Simulation summary

Q: What does DFT-PBEsol give for the (001) surface of Co2Cu (P2/m) (12.1 Å film)?
A: The WF is 5.06 eV.

In experiments on MoN (phase not stated), the work function is 5.33 eV (capacitor top electrode material).
Task: estimate the DFT-PBE result for the (10-10) surface of MoN (P63/mmc) (12.4 Å film).
Answer: WF 4.76 eV

Experimentally, Sb (rhombohedral, R-3m) has a work function of 4.55 eV.
Task: estimate the DFT-PBE result for the (0001) surface of gray antimony (Sb) (14.7 Å thick film).
Answer: WF 4.20 eV

Q: What does DFT (LDA) give for MgCdZn2O4 (010) (Amm2) (3.9 Å thick film)?
A: The WF is 5.87 eV.

Task: estimate the DFT-PBE result for Nb2AsP (010) (Imm2) (6.8 Å thick film).
Answer: WF 4.60 eV

Task: estimate the DFT (LDA) result for Fe2Ni3 (100) (C2/m) (7.1 Å thick film).
Answer: WF 4.27 eV

Task: estimate the DFT (r2SCAN) result for WMo2 (001) (Cmcm) (11.1 Å thick film).
Answer: WF 4.61 eV

Task: estimate the DFT-PBE result for Mn2AlSb (001) (P2_1) (9.9 Å thick film).
Answer: WF 4.15 eV